First-principles data

Formula	Theory	Remark	Result
monoclinic NiPS3(001) covered by trigonal TiS2(0001)	r2SCAN+rVV10 with HSE06 band edges	-	valence offset (film less substrate) 0.904 eV; conduction offset (film less substrate) -1.47 eV
film of a-Sc0.6Ti0.4O1.24N0.31 on 4H-SiC	dielectric-dependent PBE0	a learned potential made the glass	theoretical insulator gap 4.02 eV